First-principles data

Within DFT-r2SCAN, the (331) surface of Nd₂Ti₂O₇ (neodymium dititanate) (space group Fd-3m) is found to have a surface energy σ of 1.08 J m-2.

The (310) surface of barium copper silicide (Ba₂CuSi) (space group Cmcm) was studied in DFT-r2SCAN, where its surface energy σ equals 0.39 J m-2.

Within DFT-r2SCAN, the (110) surface of Mg₂Ga intermetallic (space group I4/mcm) is found to have a surface energy σ of 0.73 J m-2.

Within r2SCAN+rVV10, the (10-10) surface of lead cadmium iodide (Pb₂CdI₆) (space group P-31m) is found to have a surface energy σ of 0.24 J m-2.